Cu substituting for Ni at the Σ5 (310)[001] symmetric tilt grain boundary in CsCl-type NiAl, 1.29 solute atoms per nm² by r2SCAN -> shortest Cu–Ni interatomic distance 2.35 angstrom, shortest Cu–Al interatomic distance 2.48 angstrom, increase in normal expansion over the pure, solute-free grain boundary 0.01 angstrom